Ta_5/ZrN(100) (clean surface) (unreacted with the surface) was studied in RPBE (remark: the same calculation in r2SCAN+rVV10 missed its lab check; the program warned about an electronic state), where its energy of the non-flat (heaped or upright) geometry referenced to the flat-lying geometry equals -0.50 eV.

Within r2SCAN+rVV10, a 5-atom Fe cluster on bare RuAl(110) (unreacted with the surface) (remark: this method missed its lab check; the program warned about an electronic state; the slab's magnetism may be an artefact; its magnetic state differs between methods) is found to have an energy of the non-flat (heaped or upright) geometry referenced to the flat-lying geometry of 0.98 eV.

Within HSE06+D3(BJ)//r2SCAN+rVV10, Nb_4 cluster on the hydroxylated (-111) surface of monoclinic HfO2 with 2.3 nm⁻² terminal OH and 2.3 nm⁻² bridging OH (unreacted with the surface) (remark: the same calculation in r2SCAN+rVV10 missed its lab check; rests on an intact structure that is metastable against reacting with the surface) is found to have an energy of the non-flat (heaped or upright) geometry referenced to the flat-lying geometry of 0.50 eV.

a 6-atom Co cluster on β-Si3N4(10-10) with 4.5 NH2 and 4.5 NH per nm² (unreacted with the surface) was studied in r2SCAN+rVV10 (remark: this method missed its lab check; may include a change of the surface itself; an atom lies within the surface; the flat form isn't level), where its energy of the non-flat (heaped or upright) geometry referenced to the flat-lying geometry equals -1.26 eV.